HSE06 gives the (001) surface of YNbO$_{4}$ in P2/c (slab thickness = 13.1 Å) an E$_{vac}$ − E$_{VBM}$ of 8.26 eV. PBE0@PBE predicts that the (100) surface of ordered Sn$_{0.5}$Si$_{0.5}$O$_{2}$ in Pmn2$_{1}$ (slab thickness = 5.9 Å) has an E$_{vac}$ − E$_{VBM}$ of 9.29 eV. LDA predicts that a slab model of the (110) surface of CsCl (with a thickness of about 8 Å) has an E$_{vac}$ − E$_{VBM}$ of 5.64 eV. PBE+D3 predicts that a 2D sheet of BiSbTe$_{3}$ in P2/m (2L) has an E$_{vac}$ − E$_{VBM}$ of 4.81 eV. LDA predicts that the (110) surface of ordered InP$_{0.5}$As$_{0.5}$ in I$\bar{4}$2d (slab thickness = 6.3 Å) has an E$_{vac}$ − E$_{VBM}$ of 5.14 eV. SCAN predicts that the (11-20) surface of KO3Br in R3m (6.0 Å film) has an E$_{vac}$ − E$_{VBM}$ of 7.12 eV. PBEsol predicts that a 2D sheet of GaN has an E$_{vac}$ − E$_{VBM}$ of 5.39 eV. revPBE predicts that a 2D sheet of WS$_{2}$ (in-plane strain ε$_{xx}$ = ε$_{yy}$ = -2%) has an E$_{vac}$ − E$_{VBM}$ of 5.52 eV. LDA gives a 2D sheet of ordered SnS$_{1.5}$Se$_{0.5}$ in C2/m (2L) an E$_{vac}$ − E$_{VBM}$ of 6.36 eV. PBEsol gives the (100) surface of KLaTiO4 in P4/nmm (7.6 Å film) an E$_{vac}$ − E$_{VBM}$ of 4.61 eV. PBE+D3(BJ) gives the (110) surface of cubic BAs in F$\bar{4}$3m (slab thickness = 13.5 Å) an E$_{vac}$ − E$_{VBM}$ of 5.09 eV. PBE+D3(BJ) gives the (11$\bar{2}$0) surface of NaSbSeTe in R3m (slab thickness = 10.6 Å) an E$_{vac}$ − E$_{VBM}$ of 4.59 eV. PBE+D3(BJ) predicts that a 2D sheet of BiSbSeTe$_{2}$ in R3m (2L) (remark: doubtful) has an E$_{vac}$ − E$_{VBM}$ of 5.45 eV. HSE06@PBE predicts that the (10$\bar{1}$0) surface of wurtzite InP (slab thickness = 14.6 Å) has an E$_{vac}$ − E$_{VBM}$ of 5.53 eV. Measurements on InP (F-43m) find an ionisation energy of 5.75 eV. PBE+D3(BJ) gives a 2D sheet of ZrTiN$_{2}$Cl$_{2}$ in Pmm2 (3L) (remark: doubtful) an E$_{vac}$ − E$_{VBM}$ of 5.27 eV. LDA predicts that a 2D sheet of ordered Sn$_{0.5}$Ge$_{0.5}$Se in P2$_{1}$/m (1L nanosheet) has an E$_{vac}$ − E$_{VBM}$ of 5.01 eV.